DFT results

tellurium-doped BP (F-43m) with a dopant concentration of 6.7×10²⁰ atoms/cm³ (1.56% of the phosphorus replaced), periodic dopants in the neutral charge state, lattice vectors of the r2SCAN-relaxed undoped host / r2SCAN (remark: not checked against measurements) / mean linear strain ε$_{lin}$ if the fixed-cell constraint were released: 0.239 % / ratio of linear lattice strain to dopant concentration, ε/N: 3.57 Å3 / theoretical band gap change due to dopant-induced lattice strain alone: 0.010 eV
Zn$_{2}$SnO$_{4}$ (P$_{4122}$) with Sb/(Sb+Sn) = 6.25% (7.7×10²⁰ cm⁻³), periodic dopants in the neutral charge state, lattice vectors of the r2SCAN-relaxed undoped host / r2SCAN (remark: not checked against measurements) / mean linear strain ε$_{lin}$ if the fixed-cell constraint were released: 0.117 % / c-axis lattice strain upon cell relaxation: 0.090 % / strain normal to the c axis if the cell were allowed to relax: 0.130 % / ratio of linear lattice strain to dopant concentration, ε/N: 1.51 Å3 / theoretical band gap change due to dopant-induced lattice strain alone: -0.014 eV
GaAlAs$_{2}$ in the P-4m2 structure with 3.12% substitution of As by C (6.8×10²⁰ cm⁻³), neutral dopants arranged periodically in an ordered alloy, cell fixed to the undoped r2SCAN cell / r2SCAN (remark: not checked against measurements) / mean linear strain ε$_{lin}$ if the fixed-cell constraint were released: -0.629 % / c-axis lattice strain upon cell relaxation: -0.610 % / strain normal to the c axis if the cell were allowed to relax: -0.638 % / ratio of linear lattice strain to dopant concentration, ε/N: -9.19 Å3 / theoretical band gap change due to dopant-induced lattice strain alone: 0.060 eV
Te-substituted GaP (F-43m, P-site dopant fraction 6.25%, dopant concentration 1.5×10²¹ cm⁻³), periodic dopants in the neutral charge state, lattice vectors of the r2SCAN-relaxed undoped host / r2SCAN (remark: not checked against measurements; rough, as the carriers share unlike valleys) / mean linear strain ε$_{lin}$ if the fixed-cell constraint were released: 0.749 % / ratio of linear lattice strain to dopant concentration, ε/N: 4.86 Å3 / theoretical band gap change due to dopant-induced lattice strain alone: 0.038 eV